{"compound": "pristine (0001) facet of α-phase Al2O3", "system": "surface Al atom (bonded to 3 O, and to F of the adsorbate; 0.2 Å above the adsorbate-free surface's top heavy atom) beside intact adsorbed hexafluorobutadiene, surface coverage 0.73 nm⁻²", "method": "r²SCAN ΔSCF on r²SCAN+rVV10 geometries", "remark": "its lab check passed, but had no case like this", "ΔBE(Al 2p3/2) vs. the substrate peak [eV]": 0.32, "initial-state Al 2p3/2 chemical shift referenced to the substrate signal [eV]": -0.12, "final-state term of ΔE_B(Al 2p3/2) relative to the substrate peak [eV]": 0.44}
{"compound": "bare RuAl (110) substrate", "system": "surface Al atom (bonded to 6 Ru and 3 Al, and to Co of the adsorbate; level with the adsorbate-free surface's top heavy atom; one of 2 alike) beside intact adsorbed CoCp2, surface coverage 1.00 nm⁻²", "method": "PBEsol ΔSCF on r²SCAN+rVV10 geometries", "remark": "its lab check passed, but had no case like this; partly dissociated, with a bond stretched by over 18%; at best metastable, as a reacted form is lower", "ΔBE(Al 2p3/2) vs. the substrate peak [eV]": 0.46}
{"compound": "bare NiAl(110)", "system": "Al atom (bonded to 3 C, and to 2 Ni and Al of the surface) of intact adsorbed AlEt3, coverage 1.08 per nm²", "method": "RPBE ΔSCF on r²SCAN+rVV10 geometries", "remark": "not checked against measurements", "core-level Al 2p3/2 binding-energy shift (relative to Al bonded to 3 C in gaseous AlEt3, after adding the adsorbate-free surface's work function) [eV]": -1.87}